Simulation summary

| Crystal | Case | Theory | Remark | Result |
|---|---|---|---|---|
| low quartz (SiO2) | sodium–hafnium defect pair (Na(i)–Hf(Si)), charge 0, spin 1/2, about C1 symmetry, nucleus: Si with 4 O at 1.58 to 1.64 Å, 3.52 Å from the atom with the most spin | DD-PBE0 on HSE06 geometries | this charge is never the stable one | net spin on the atom (in its Voronoi cell) 0.004 electrons |
| pristine monoclinic HfO2(-111) | C atom (bonded to O and 2 C, and to O of the surface) of intact adsorbed acetone, adsorbate coverage of 0.76 per nm² | HSE06 ΔSCF on r²SCAN+rVV10 geometries | its lab check passed, but had no case like this; a bond of the surface opens | core-level C 1s binding energy (from the vacuum level of the adsorbate-free surface, calibrated to one measured line) 292.82 eV |